r²SCAN predicts that SrCoGa3 (P63/mmc) has an electric field gradient Vzz at Co of 1.68 ×10²¹ V/m², a Co-site field-gradient asymmetry parameter of 0.00, an absolute value of eQV_zz/h at the cobalt nucleus of 17.1 MHz and a highest Co NQR frequency of 3.66 MHz.
HSE gives MgNbO6V (P42nm, No. 102) a computed smallest direct band-gap energy Eg,dir of 2.24 eV and a computed SOC-corrected band gap of 2.24 eV.